Computed values

According to r2SCAN, a complex of a La atom occupying a Zr lattice site and a N atom occupying an O lattice site (LaZr–NO) in HZO (HfZrO4) in Pc, No. 7 (ordered alloy, lowest-energy configuration for each charge state) (remark: its two charges lie on unlike sites or axes; not checked against measurements) has a transition level above valence band (+1/0) of 1.11 eV, a pressure coefficient of the transition level's height above the valence band (+1/0) of -29 meV/GPa and a pressure coefficient of the transition level's depth below the conduction band (+1/0) of 42 meV/GPa.
According to harmonic transition-state theory on r2SCAN+rVV10//rev-vdW-DF2, the reaction Ru(PhEt)(chd)* → Ru(chd)* + PhEt* on Ru(0001) precovered with 7.5 CO per nm² (1.59 nm² cell, PhEt: ethylbenzene, chd: 1,3-cyclohexadiene) (remark: the same calculation in rev-vdW-DF2 missed its lab check on clean surfaces' barriers; any barrier to entering the layer is left out; DFT didn't follow the whole path; the saddle is mainly another motion than the bond's breaking; may be too fast, as any rise to the separated fragments isn't counted) has a log10 of the reaction probability per collision from the gas (300 °C, if the layer doesn't block it) of 0.0.
According to r2SCAN, Pd diffusion via vacancies in rhodium silicide (RhSi) in Pnma, No. 62 (replacing rhodium, paired with a rhodium vacancy, b the shortest and c the longest axis) (remark: not checked against measurements) has a solute-vacancy binding energy (positive if they attract) of 0.14 eV.
According to rev-vdW-DF2 with HSE06 band edges, Cd on Al's site in zinc-blende AlP in F-43m (with the pure elements as reservoirs) (remark: not checked against measurements) has a formation energy with Fermi level in mid gap of 1.90 eV and a most stable charge with Fermi level in mid gap of -1 e.
At the r2SCAN+rVV10 level, a shorted capacitor of polar (Pca21) Hf0.5Zr0.5O2 (001) on Ti-ended TiN(111) and under Ta-ended TaN(111) (8 cation planes thick, ordered alloy, rock-salt TiN and rock-salt TaN strained to fit the film, abrupt single-domain model, polarization counted from cubic fluorite, polarized away from the top interface, planes counted from the interface that the polarization points away from) (remark: not checked against measurements; an electrode reconstructed; the film became distorted at an interface) shows a mean cation Bader charge in cation plane 1 of 2.26 e, a mean cation Bader charge in cation plane 2 of 2.67 e, a mean cation Bader charge in cation plane 3 of 2.67 e, a mean cation Bader charge in cation plane 4 of 2.67 e, a mean cation Bader charge in cation plane 5 of 2.67 e and a mean cation Bader charge in cation plane 6 of 2.64 e.
According to PBEsol, the Σ5 [001]-axis symmetric tilt grain boundary with (310) boundary plane in fcc Cu (loaded normal to the GB at 0 K, lateral dimensions fixed, 40-site bicrystal, minimum width 3.6 Å, GB spacing 12 Å, 520 eV cutoff, strain relative to the clean bicrystal length, tension positive) (remark: not fully relaxed) has a normal stress (at 17.25% strain) of 11.9 GPa and a normal stress (at 18% strain) of 12.3 GPa.
According to PBEsol on HSE06 geometries, Sc on Hf's site next to Ta on Hf's site in HfO2 in Pca21 (charge +1, spin 1/2, about C1 symmetry, nucleus: O with 2 Hf at 2.02 to 2.12 Å and 1 Sc at 2.14 Å, 2.67 Å from the atom with the most spin) (remark: the electron may be partly the host's own) has an isotropic ¹⁷O hyperfine coupling a of -5.41 MHz, an axial ¹⁷O hyperfine coupling b (A∥ = a + 2b) of -14.5 MHz and a net spin on the atom (in its Voronoi cell) of 0.093 electrons.
At the r2SCAN+rVV10 level, GaN(10-10) passivated by one OH on each outermost Ga and one H on each outermost N, with 6.1 HCl per nm² adsorbed (simulation cell with a 0.99 nm² cross-section parallel to the surface) (remark: a rebuilt layer, which a real surface needn't reach) shows a mean Bader charge (added Cl bonded to 1 Ga) of -0.63 e and a mean Cl-Ga bond length (added Cl bonded to 1 Ga) of 2.175 Å.
At the ωB97M-V/SMD//B3LYP-D4 with no outer waters level, the [Ce(C6H4O2)2(OH)(H2O)]²⁻ anion in water (roughly trigonal prismatic, doublet, ligand bound by 4 phenolic O; ligand, in any protonation state: catecholate) shows a lowest Wiberg bond order from Ce to the ligand's phenolic O of 0.39, a highest Wiberg bond order from Ce to the ligand's phenolic O of 0.55, a Wiberg bond order from Ce to hydroxide of 0.69 and a Wiberg bond order from Ce to water of 0.17.
At the PBEsol ΔSCF on r2SCAN+rVV10 geometries level, a Hf atom (bonded to 4 I, and to 2 O of the surface) of intact adsorbed HfI4 on TiO2(001) (anatase, hydroxylated, terminal OH at 4.7 nm⁻²) (θ = 0.78 nm⁻²) (remark: not checked against measurements; the real surface's full reconstruction is left out; less sure for a transition metal in a compound) shows a core-level Hf 4f7/2 binding-energy shift (relative to Hf bonded to 4 I in gaseous HfI4) of -1.00 eV.
According to harmonic transition-state theory on rev-vdW-DF2, the reaction Ta(NH2)(Cp)* → TaCp(NH)* + H* on N-terminated ε-TaN(10-11) (remark: this method missed its lab check on barriers; the barrier may be too low, as DFT didn't follow the whole path) has a log10 of the forward rate constant in s⁻¹ (200 °C) of 9.5, a log10 of the forward rate constant in s⁻¹ (300 °C) of 10.1, a log10 of the forward rate constant in s⁻¹ (400 °C) of 10.5 and a log10 of the backward rate constant in s⁻¹ (300 °C, per site at unit coverages) of -0.1.
According to spin-polarized r2SCAN+rVV10 on geometries relaxed without spin, a shorted capacitor of tetragonal (P42/nmc) Hf0.5Zr0.5O2 (100) between O-ended RuO2(100) electrodes (8 cation planes thick, ordered alloy, clamped to the polar phase's lattice, pseudocubic indices, fourfold axis in the plane along the polar phase's long axis, rutile RuO2 strained to fit the film, abrupt single-domain model) (remark: not checked against measurements; an electrode reconstructed; an energy is sensitive to spin; the reference film became distorted at an interface) has an energy relative to the same capacitor with a polar film of 0 meV per formula unit.
According to r2SCAN, the recoil ejection of Ge from the surface of pristine Ge(100) in the p(2×2) buckled-dimer reconstruction after an uptake of 0.8 O atoms nm⁻² (kick along the outward normal to Ge, 2 Ge-Ge and 1 Ge-O bonds to the surface, 0.07 Å below the highest atom, 1.28 nm² cell at 0 K) has a mean length of its Ge-Ge bonds to the surface (before the kick) of 2.59 Å, a length of its Ge-O bond to the surface (before the kick) of 1.86 Å and a mean Bader charge of the O bonded to it (before the kick) of -1.17 e.
According to binary-encounter-Bethe (BEB) theory on G0W0 levels//ωB97X-D3(BJ), gaseous VCp(OH) (name: (cyclopentadienyl)(hydroxo)vanadium) (remark: not checked against measurements) has a total electron-impact ionization cross section at 8 eV of 0.108 Å², a total electron-impact ionization cross section at 10 eV of 0.693 Å², a total electron-impact ionization cross section at 12 eV of 1.74 Å², a total electron-impact ionization cross section at 15 eV of 3.82 Å², a total electron-impact ionization cross section at 20 eV of 7.60 Å² and a total electron-impact ionization cross section at 30 eV of 13.0 Å².
At the HSE06 (partly with r2SCAN force constants) + T-matrix and Boltzmann transport level, a Ru atom occupying a C lattice site (RuC) in 4H-silicon carbide (4H structure, k site of the C sublattice, charge state 0, n_def = 1e20 cm⁻³) (remark: the same calculation in r2SCAN missed its lab check; from a small supercell, whose images affect the defect strongly; rough, as it relaxed to another structure than r2SCAN's; that move may be an artifact of one k-point) shows a mean phonon-defect scattering rate from the force-constant change alone (2 THz) of 0.19 ns⁻¹, a mean phonon-defect scattering rate from the force-constant change alone (3 THz) of 1.1 ns⁻¹, a mean phonon-defect scattering rate from the force-constant change alone (4 THz) of 6.6 ns⁻¹, a mean phonon-defect scattering rate from the force-constant change alone (6 THz) of 72 ns⁻¹, a mean phonon-defect scattering rate from the force-constant change alone (8 THz) of 130 ns⁻¹ and a mean phonon-defect scattering rate from the force-constant change alone (12 THz) of 140 ns⁻¹.
According to LDA, Sn-doped tetragonal HfO2 (P42/nmc) with 6.25% of the cation sites substituted (polar-phase (111) in-plane lattice, ε∥ = 0%, this phase in its lowest-energy epitaxial orientation, single quasirandom Hf30Sn2O64 supercell) (remark: the same calculation in r2SCAN+rVV10 missed its lab check) has an energy relative to the polar Pca21 film of 65.6 meV per formula unit.